DFT results

Compound	Symmetry	Case	Theory	Remark	Result
Ni2Cu5Sn4Sb4	P-3m1	(0001) surface	r2SCAN	-	S adsorption energy (r2SCAN) 0.39 eV
CuNNa2	P-3m1, #164	-	r2SCAN	-	magnetic moment 0.0 μ_B/atom
Ge3Sc4	I-43d, #220	-	r2SCAN	-	enthalpy of formation -0.9 eV per atom
Ba4PtSe3	Pm-3m	-	r²SCAN+rVV10	-	modulus of rigidity 23 GPa; modulus of elasticity in tension 58 GPa
SeSi3TiZr(010)	Cmcm, #63	-	r2SCAN	on (010), next to Se and Zr	ΔE‡_diss from H2(g) (r²SCAN) 2.17 eV; r2SCAN TS energy for H2 dissociation relative to the gas-phase molecule and clean surface 2.17 eV; r2SCAN dissociative adsorption energy of H2 (adjacent fragments) 1.90 eV
BCo4Y	P6/mmm, #191	-	r2SCAN	-	D_calc 7.54 g/cm^3; energy above the lowest-energy combination of other phases 57 meV/atom; atomization energy per atom 5.08 eV per atom; N(E_F) 0.57 per eV per atom
Sr2NiO4	I4/mmm	-	r²SCAN+U	-	bulk modulus B_0 114 GPa
O4Pr2Zn	P4_2/ncm, #138	-	HSEsol	-	V/N 13 A^3/atom
spinel HgIn2S4(110)	-	-	r²SCAN+rVV10	may be polar	surface energy per unit area 0.6 J m⁻²
Ge3Lu8O20Ru	P1, #1	-	r2SCAN	-	D_calc 7.90 g/cm^3; energy above the lowest-energy combination of other phases 86 meV/atom; atomization energy per atom 6.42 eV per atom
michenerite (BiPdTe)	-	(100) surface plane	r2SCAN	-	vacuum work function 4.5 eV
AgNbO4(11-1)	P-1, #2	-	the study of adsorption in HSE06+D4 (starting from r²SCAN's structures)	-	adsorption energy ΔE_H calculated with HSE06+D4 -2.38 eV
CoMgPt2	I4/mmm, #139	-	r2SCAN	-	calculated bandgap energy 0.0 eV
GeIrSe	P2_1/c, #14	-	r2SCAN	-	D_calc 10.57 g/cm^3; energy above the lowest-energy combination of other phases 68 meV/atom; atomization energy per atom 4.95 eV per atom
AlLuO3 perovskite	-	-	r2SCAN	-	hole self-trapping energy 0.46 eV; single-particle level of the hole polaron measured from the VBM 1.40 eV
Ba2F18Na3Th3	Im-3m, #229	-	r2SCAN	-	D_calc 5.81 g/cm^3; energy above the lowest-energy combination of other phases 10 meV/atom; atomization energy per atom 5.59 eV per atom